| Compound | Space group | Case | Method | Defect formation energy [eV] |
|---|---|---|---|---|
| Ga2ScY2 | #127 | neutral scandium vacancy, 30-atom supercell, referenced to the pure elements | r²SCAN+SOC | 2.25 |
| Pb6S5Te | #12 | neutral lead vacancy (site 1 of 2), 36-atom supercell, referenced to the pure elements | DFT-PBEsol | 2.12 |